crystal	functional	adatom–Cu bond length (shortest) at the most stable site [angstrom]	adatom z coordinate at its ground-state site, with the clean surface's topmost atom at z = 0 [angstrom]	Bader partial charge at the energetically preferred site [e]	abs(μ_spin) on the adatom (Hirshfeld, lowest site) [μB]
single H atom adsorbed on Cu(110)	r²SCAN+rVV10	1.69	0.52	-0.30	0.00